First-principles data

Calculations on Ba2CaMgCd2P2As2 in Cm with HSEsol (remark: doubtful: it includes the strain energy of another functional's geometry) yield an alloy formation enthalpy from the Cmc21 parent compounds BaCaCdPAs and BaMgCdPAs of -2.404 meV/atom.